crystal, space group, system, experiment, method, remark, surface energy per unit area [J/m^2]
Rb₂Sn₂S₃(2 1 1) slab, "I2₁3, cubic", -, -, r²SCAN+rVV10, may be polar, 0.36
4H-GaP, P63mc, (11-20) surface, "GaP (F-43m): surface energy = 2 J/m² (single crystal, (111) face, indentation bend fracture)", r2SCAN, -, 0.85
ZrTaB₄(11-24) slab, "P6/mmm, hexagonal", -, -, r2SCAN, -, 2.41
HfNiSi(1 0 0) slab, "F-43m, cubic", without spin polarization, -, r2SCAN, -, 2.38
ordered MgTe₀.₅Se₀.₅(11-21) slab, "P6₃/mmc, hexagonal", -, -, r²SCAN+rVV10, perhaps lowered by a distortion, 0.65
Cu₂InAlSeS₃(1 0 0) slab, "P1, triclinic", -, -, r2SCAN, -, 0.50
HoNiZnSi₂(1 1 2) slab, "I-4m2, tetragonal", without spin polarization, -, r2SCAN, -, 1.48
TaMo₃(0 1 0) slab, "Immm, orthorhombic", -, -, r2SCAN, -, 3.02
MgAl4Ti5N10, P3m1, (01-12) surface, -, r2SCAN, -, 2.27
ordered Mg₀.₂₅Cd₀.₇₅Te(1 0 0) slab, "Amm2, orthorhombic", -, -, r²SCAN+rVV10, -, 0.40
ReOs3, P63/mmc, (10-10) surface, -, r2SCAN, -, 3.50
LaGa₂(0001) slab, "P6/mmm, hexagonal", -, -, r2SCAN, -, 1.40
LiNb₃O₅F₆(1 0 -1) slab, "C2/c, monoclinic", -, -, r2SCAN, -, 0.44
ZnBeS₂(11-20) slab, "R3m, rhombohedral", -, -, r²SCAN+rVV10, -, 0.65
TiSi₃₁C₃₂(2 1 1) slab, "P-43m, cubic", -, -, r2SCAN, may be polar, 3.80
LiInP(0001) slab, "P6₃/mmc, hexagonal", -, -, r2SCAN, -, 0.40
ordered Sn₀.₅Ge₀.₅Te(10-10) slab, "P6₃mc, hexagonal", -, -, r2SCAN, perhaps lowered by a distortion, 0.30
Ga2Ge2As, I41/amd, (112) surface, -, r2SCAN, -, 0.82
TaRu₃C(1 1 1) slab, "Pm-3m, cubic", -, -, r2SCAN, -, 1.99
CaGe₂As₂(0001) slab, "R-3m, rhombohedral", -, -, r²SCAN+rVV10, -, 0.41
SrLaGa₃O₇(3 1 1) slab, "Cmm2, orthorhombic", -, -, r2SCAN, -, 1.13
Mg₂Ti₃O₈(1 0 0) slab, "P4₃32, cubic", -, -, r2SCAN, -, 1.09
Zr₂NbC₃(10-10) slab, "P6₃/mmc, hexagonal", -, -, PBEsol, -, 2.43
Cs₃SbTe₄(0 1 2) slab, "Pnma, orthorhombic", -, -, r²SCAN+rVV10, -, 0.24
Mg₂HgSe₃(0 1 0) slab, "Cc, monoclinic", -, -, r²SCAN+rVV10, -, 0.47
KAgMo₆S₆(12-30) slab, "P-6, hexagonal", -, -, r2SCAN, perhaps lowered by a distortion, 0.25
1T-GeTe₂(01-13) slab, "P-3m1, trigonal", -, -, r²SCAN+D4, perhaps lowered by a distortion, 0.13
α-Ta₅Si₃(1 1 1) slab, -, -, -, r2SCAN, -, 2.78
Mo₄N₂H(01-13) slab, "P-3m1, trigonal", -, -, r2SCAN, -, 2.74
Ba3Bi3TaO12, R-3m, (13-41) surface, -, r2SCAN, -, 0.71
Ba₄Pd₂Ge(1 0 1) slab, "I-42d, tetragonal", -, -, r2SCAN, may be polar, 0.54
Ni₂Be₃Si(0001) slab, "R3m, rhombohedral", without spin polarization, -, r2SCAN, -, 2.05